DFT results

* bare platinum(111), reaction MoO2Cl2 → MoO2Cl* + Cl* at a full inhibitor layer of (dimethylamino)trimethylsilane (bound by SiMe3(NMe2) → SiC5H14N* + ½ H2; 1.8 per nm²), surface cell area 1.67 nm²: r2SCAN+rVV10 reacting Mo···Cl separation at the transition state 3.42 angstrom, reacting Mo···Pt separation at the transition state 2.48 angstrom, reacting Cl···Pt separation at the transition state 2.54 angstrom
* bare Cu(111), O atom (in MoO2; bonded to Mo, and to Cu of the surface) of the adsorbed product of the step MoO2Cl* → MoO2* + Cl* (earlier: MoO2Cl2 dissociates at its bond to Cl), coverage 1.14 per nm²: PBEsol ΔSCF on r2SCAN+rVV10 geometries (remark: its lab check passed, but had no case like this; the product may have lower forms) binding energy Eb of the oxygen 1s level with respect to the Fermi energy after calibration to one experimental line 529.71 eV
* monoclinic HfO2 (space group P2_1/c), Ta at the Hf position (Ta_Hf), charge 0, spin 1/2, about C1 symmetry, nucleus: O with 2 Hf at 2.04 to 2.14 Å and 1 Ta at 2.05 Å, 2.05 Å from the atom with the most spin: HSE06 hybrid DFT ¹⁷O Fermi contact term 3.87 MHz, b(¹⁷O) in A∥ = a + 2b -3.34 MHz, spin density integrated over the atom's Voronoi cell 0.035 electrons, s contribution to the site's PAW-sphere spin magnetisation -0.001 electrons, net p-electron spin within the atom's projector augmented-wave sphere 0.003 electrons
* Langmuir–Hinshelwood reaction of TaNCl3* with H* yielding TaNCl2* and HCl* on N-terminated epsilon-TaN(10-11): harmonic transition-state theory on r2SCAN+rVV10//rev-vdW-DF2 (remark: the same calculation in rev-vdW-DF2 missed its lab check on barriers; probably too high; only an estimate, as no saddle converged; a reactant or product has no intact minimum) log10 of the forward rate constant in s⁻¹ at 200 °C, per site at unit coverages -18.7, log10 of the forward rate constant in s⁻¹ at 300 °C, per site at unit coverages -12.8, log10 of the forward rate constant in s⁻¹ at 400 °C, per site at unit coverages -8.6
* the aqueous oxidation of the Ge-Si bond of GeF3-SiH3 (a cluster model of SiGe) by H2O2, 3 further explicit waters, etchant at 1 mol/L, multistep oxidation: ωB97M-V/C-PCM//B3LYP-D4 (remark: this method missed its lab check) ΔGRC relative to isolated reactants (T = 25 °C) 18.6 kJ/mol, G_INT − ΣG(isolated reactants) at 25 °C for the bond-broken intermediate with the vacated site unoccupied -52.8 kJ/mol, Gibbs energy of the second transition state relative to the separated reactants (Ge-O forms, O-O breaks and H transfer, 25 °C) 13.2 kJ/mol, Gibbs energy ΔG of the post-reactive complex relative to the reactants at infinite separation (25 °C) -442.0 kJ/mol
* BH adlayer on the Rh(211) surface, supercell area of 1.07 nm²: r2SCAN+rVV10//rev-vdW-DF2 (remark: lies above a mixture of thinner and denser layers in rev-vdW-DF2; the slab's lower magnetic state isn't used) mean reaction energy per adsorbate for forming the adlayer from BH3(g) and H2(g), at 15.0 nm⁻² -1.99 eV
* 4H-SiC (P63mc) at a substitutional B doping level of 3.8×10²⁰/cm³ (0.781% of C lattice sites), periodic array of neutral dopants, site beside 4 Si (quasi-cubic), at the undoped r2SCAN lattice, a competing form, moved to the site beside 4 Si (hexagonal), site symmetry 3m: r2SCAN meta-GGA (remark: not checked against measurements) relative energy ΔE with respect to the lowest-energy configuration of site symmetry 3m 0.05 eV, average B nearest-neighbor distance 1.931 angstrom, minimum nearest-neighbour distance of B 1.924 angstrom, longest bond distance from B to its first coordination shell 1.934 angstrom, distance of B from the ideal lattice position 0.02 angstrom, total magnetic moment per dopant 0.59 μB
* amorphous InGaZnO4 of low density (4.75 g/cm³), O atom (bonded to 3 In; 3.41 Å from the defect) at an O vacancy (charge +2; the missing O was bonded to 1 In, 1 Ga and 1 Zn; nearest metals Ga at 2.1 Å, In at 2.5 Å, Zn at 2.5 Å, In at 3.3 Å and Ga at 3.4 Å): LAK on r2SCAN geometries (remark: such values missed their lab check; a learned potential made the glass) ¹⁷O QCC (C_Q) -4.11 MHz
* amorphous SiO2 network, reaction Si-O + HCl → Si-Cl + H-O of one molecule with one Si-O bond, for cleavage of one 1.62 Å bond selected for a low transition-state energy, where the attacked Si has 4 O neighbors and the departing O has 2 Si neighbors, with an Si–O–Si angle of 128°: r2SCAN+rVV10 (remark: a learned potential made the glass; the highest of 2 saddles; rough, as the saddle's unstable mode wasn't resolved; a higher saddle may lie on the way) change in zero-point energy from the isolated gas molecule and empty glass to the transition state 0.13 eV
* HfO2/SiO2 on Si(001) (model 2), O atom (bonded to 2 Si at 1.62 to 1.64 Å with an angle of 142°; 0.2 Å into the amorphous HfO2 from the SiO2/HfO2 interface nearest the channel's lower face) in a stack: HSE06 hybrid DFT (remark: one small model of the interface) ground-state O partial charge from intrinsic atomic orbitals -0.93 e
* amorphous In-Zn oxide (In:Zn = 1:5), O atom (bonded to 2 In and 2 Zn; 3.19 Å from the defect) at an O vacancy holding two H (charge 0; as two H on metals; the missing O was bonded to 3 In; nearest metals In at 2.0 Å, In at 2.3 Å, In at 2.8 Å, Zn at 3.5 Å and Zn at 3.6 Å): HSE06 on r2SCAN geometries (remark: such values missed their lab check; a learned potential made the glass) ¹⁷O QCC (C_Q) 1.90 MHz
* the gas-phase dissociation GeCl3(dmp)⁻ → GeCl3 + dmp⁻, dmp: 3-dimethylaminopropyl: ωB97M-V//ωB97X-D3(BJ) (remark: not checked against measurements) dissociation energy (T = 0 K) 4.65 eV
* gas-phase dissociation GaF3(NCMe) → GaF2(NCMe) + F, NCMe: acetonitrile: r2SCAN-D4//ωB97X-D3(BJ) (remark: not checked against measurements) bond dissociation energy (BDE) at 0 K 5.55 eV
* Cl adsorbed on the clean a-Al2O3 surface, coverage of 0.90 × 10¹⁴ cm⁻²: r2SCAN+rVV10 (remark: one small patch, and a learned potential made the glass) distortion energy of the surface on adsorption 0.87 eV, E_int between the deformed adsorbate and surface -2.68 eV, ΔEc,nl on adsorption (nonlocal dispersion term) -0.08 eV, ΔZPE of adsorption 0.03 eV, highest harmonic vibrational frequency of the adsorbate 424 cm⁻¹
* reaction H3PO4 + Si(OH)(OSiH3)2(NHSiH3) → Si(OH)(OSiH3)(NHSiH3)(OP(O)(OH)2) + SiH3(OH) in aqueous solution, 1 molar in pure water, molecules treated as undissociated, explicit solvent omitted: ωB97M-V/C-PCM//B3LYP-D4 (remark: checked against only a few measurements) ΔrG(25 °C) 12.6 kJ/mol
* magnesium- and hafnium-codoped wurtzite AlN, with 16.7% and 16.7% of cation sites occupied, respectively, (0001) growth plane, -2% biaxial strain, disorder represented by a single quasi-random Al32Mg8Hf8N48 supercell: r2SCAN+rVV10 (remark: this method missed its lab check) piezoelectric coupling coefficient kt^2 10.2 %
* gas-phase reaction Te(OtBu)2 + NH3 → Te(NH2)(OtBu) + tBuOH: transition-state theory on ωB97M-V//PBE0-D3(BJ) (remark: not checked against measurements; the barrier from the reactants' complex may be much higher) log10(k_obs/s⁻¹) under pseudo-first-order conditions, 100 Pa co-reactant, 200 °C -8.0, log10(k_obs/s⁻¹) under pseudo-first-order conditions, 100 Pa co-reactant, 300 °C -6.2, log10(k_obs/s⁻¹) under pseudo-first-order conditions, 100 Pa co-reactant, 400 °C -4.9
* the Σ17 (530)[001] symmetric tilt grain boundary in bcc Ta: DFT (PBEsol) (remark: the same calculation in r2SCAN missed its lab check) specific grain boundary energy 1.432 J/m2
* C15 HfNi2, r2SCAN-optimized geometry: DFT (PBEsol) areal ballistic conductance for transport normal to the (001) plane 0.493 ×10¹⁵ S/m², areal ballistic conductance for transport normal to the (110) plane 0.511 ×10¹⁵ S/m², areal ballistic conductance for transport normal to the (111) plane 0.527 ×10¹⁵ S/m²
* Te-doped anatase TiO2 (2 Te replacing Ti per 8 f.u.), SQS, no configurational averaging, zero stress, space group: P-1, axes: ideal anatase cell, a ≤ b: PBEsol on r2SCAN+rVV10 geometries (remark: not checked against measurements) site-averaged aa component of the O Born effective charge tensor -2.62 e, mean Born effective charge Z*bb of O -2.87 e, mean O Born charge Z* parallel to the c axis -2.91 e
* Mo(110) with adsorbed CH3C(C)(CH3)NH2: rev-vdW-DF2 q_ads (Bader) -0.89 e, ΔWF on adsorption, 1.12 nm² per adsorbate -0.87 eV, highest harmonic wavenumber of the adsorbate 3434 cm⁻¹
* La3 Ni4 Si4 (space group Immm), r2SCAN-relaxed structure, a < b < c: DFT (PBEsol) areal ballistic conductance for transport normal to the (111) plane 0.541 ×10¹⁵ S/m²
* the gas-phase dissociation TiF2(NMe2)2⁻ → TiF(NMe2)2 + F⁻: ωB97M-V//ωB97X-D3(BJ) (remark: not checked against measurements) dissociation energy (T = 0 K) 3.57 eV
* Al/W co-substituted Pca2₁ Hf0.5Zr0.5O2 (Al on 12.5% of cation sites, W on 6.25% of cation sites), 0 GPa, Hf13Zr13Al4W2O64 quasirandom supercell, single configuration: r2SCAN+rVV10 (remark: not checked against measurements; uncertain, as one strain is very soft) isotropic aggregate bulk modulus, (KV + KR)/2 146 GPa, shear modulus (Voigt–Reuss–Hill average) 78 GPa